Calculated properties

r2SCAN+rVV10 predicts that the tetragonal YAg2(103) surface in I4/mmm, tetragonal has a γ_surf of 1.50 J/m2. r²SCAN gives the (221) surface of Y5Si4 in P41212 a γ_surf of 1.21 J/m2. the study of adsorption in BEEF-vdW (on RPBE's structures) gives the CrB-type TaB(010) surface (slab: large) a BEEF-vdW ensemble uncertainty in the H adsorption energy of 0.08 eV. r²SCAN predicts that MgPd6In in Fm-3m has a B_0 of 153 GPa. r²SCAN gives the tetragonal LaCdO(001) surface in P4/nmm, tetragonal a γ_surf of 0.81 J/m2. r²SCAN predicts that monoclinic Sc5AsTe5 in C2/m, monoclinic has an elongation ratio of the Wulff shape of 1.08, a flatness of the crystal's equilibrium form of 1.248, a percentage of total facet area from the dominant form in the equilibrium morphology of 40 %, an average surface energy γ_avg of the Wulff particle of 0.42 J/m2, a nanoparticle formation energy (size 5 nm) of -1.336 eV per atom and a sphericity of the Wulff shape of 0.81. r²SCAN gives Sr2Ir3O8 in R-3m a largest atom-resolved magnetic moment of 0.32 μB, a μ_0M of 0.06 T, a Fermi-level spin polarization magnitude of 81 % and an energy by which FM order is favored over the best competing order of -4 meV per magnetic atom. r2SCANh predicts that Zn4Ti5SnO16 in Cm has a formation energy from the elements of -2.62 eV per atom. the study of doping limits (r2SCAN+rVV10, against HSE06's band edges) gives tetragonal Pb3TiO5 in P4mm, tetragonal a VBM-referenced Fermi energy at the hole-doping limit of 0.56 eV and an n-type Fermi-level pinning position below the conduction band edge of 0.83 eV. r²SCAN gives the tetragonal TiPt8(301) surface in I4/mmm, tetragonal (slab: large) a DFT-r2SCAN adsorption energy of atomic sulfur of -1.92 eV. r2SCAN+rVV10 gives tetragonal Ti4CoBi2 in I4/mcm, tetragonal a D_calc of 8.30 g/cm3, an E_hull (compound itself excluded from the hull) of -37 meV atom⁻¹, a cohesive energy per atom of 4.59 eV per atom and a total density of states (TDOS) at E_F of 0.52 per eV per atom. RPBE gives the alpha-MoGe2(100) surface a vacuum work function of 4.59 eV.